rev-vdW-DF2 run on hexagonal ScB2N3 (P6_3/mcm), same cell size and shape as AlB2N3 finished: lowest ω_opt(Γ) (< 0 if imaginary) = -280.0 cm⁻¹
PET-OMat-S (machine-learned potential) run on monoclinic NiRu3Al3 (Cm) finished: lowest ω_opt(Γ) (< 0 if imaginary) = 116.5 cm⁻¹
rigid-ion Morse (force field) run on wurtzite MgO, under biaxial strain of -3% in the (11-20) plane finished: lowest ω_opt(Γ) (< 0 if imaginary) = 164.4 cm⁻¹
r²SCAN run on CaPd2As2 (I4/mmm), -4.5% biaxial strain in the (001) plane, other dimensions held finished: lowest ω_opt(Γ) (< 0 if imaginary) = 78.23 cm⁻¹
MACE-MPA-0 (machine-learned potential) run on monoclinic GeCdZn2O4 (Pm) finished: lowest ω_opt(Γ) (< 0 if imaginary) = 53.64 cm⁻¹
PET-OMAD-S (machine-learned potential) run on tetragonal ordered GaP0.4As0.4Sb0.2 (I-4m2) finished: lowest ω_opt(Γ) (< 0 if imaginary) = 51.31 cm⁻¹
PET-MAD-S 1.6 (machine-learned potential) run on tetragonal Pb3Hg3S2Se4 (P4mm) finished: lowest ω_opt(Γ) (< 0 if imaginary) = -44.71 cm⁻¹
Stillinger-Weber (force field) run on Hg2SSe (P3m1), -2.4% biaxial strain in the (0001) plane finished: lowest ω_opt(Γ) (< 0 if imaginary) = 49.74 cm⁻¹
PBE+D3(BJ) run on diamond (C), under biaxial strain of +1% in the (001) plane finished: lowest ω_opt(Γ) (< 0 if imaginary) = 1280 cm⁻¹
SevenNet-0 (machine-learned potential) run on tetragonal Sr2TiN2F2 (I4/mmm) finished: lowest ω_opt(Γ) (< 0 if imaginary) = -319.1 cm⁻¹
GGA-PBE run on TaMoIrAg (Pmm2) finished: lowest ω_opt(Γ) (< 0 if imaginary) = 76.69 cm⁻¹
RPBE+D3 run on S (P3121) (remark: doubtful: it relaxed to a cell whose proportions differ from the given one's by over 8%) finished: lowest ω_opt(Γ) (< 0 if imaginary) = 99.24 cm⁻¹
PET-OMat-S (machine-learned potential) run on cubic Ag2O (Pn-3m), -0.8% uniaxial strain along [110] finished: lowest ω_opt(Γ) (< 0 if imaginary) = 32.14 cm⁻¹
r²SCAN run on alpha-CdP2 finished: lowest ω_opt(Γ) (< 0 if imaginary) = 57.61 cm⁻¹
GGA-PBEsol run on trigonal ordered Cd0.5Zn0.5Te (P3m1) finished: lowest ω_opt(Γ) (< 0 if imaginary) = 32.53 cm⁻¹
GFN1-xTB (tight binding) run on orthorhombic ordered Si0.5Ge0.5 (Ama2), uniaxial [010] strain of +1% finished: lowest ω_opt(Γ) (< 0 if imaginary) = 60.01 cm⁻¹